DFT results

Crystal  Space group  Case  Theory  Result
AuSbO4  Cmmm  121Sb Mössbauer spectrum  r2SCAN+rVV10  Sb Mössbauer shift δ (w.r.t. InSb) 7.46 mm/s; eQV_zz(Sb) 7.12 mm/s; Vzz(Sb) 16.2 ×10²¹ V/m²; asymmetry parameter η of the Sb EFG tensor 0.99
intermetallic Sr4ZnGa  No. 123  -  r2SCAN+rVV10  mean atomic volume 36.7 Å³/atom
La2Co2Br (lanthanum cobalt bromide)  No. 187  -  r2SCAN  Vzz(La) -1.72 ×10²¹ V/m²; asymmetry parameter η of the La EFG tensor 0.00; unsigned quadrupole coupling constant (QCC) of La 8.56 MHz; position of the highest-frequency peak in the lanthanum NQR spectrum 1.83 MHz; Vzz(Br) 4.57 ×10²¹ V/m²; asymmetry parameter η of the Br EFG tensor 0.00
K2PbCr2O8  R-3m  -  r2SCAN  Vzz(K) -2.29 ×10²¹ V/m²; asymmetry parameter η of the K EFG tensor 0.00; unsigned quadrupole coupling constant (QCC) of K 3.34 MHz; position of the highest-frequency peak in the potassium NQR spectrum 1.67 MHz; Vzz(Pb) -24.0 ×10²¹ V/m²; asymmetry parameter η of the Pb EFG tensor 0.00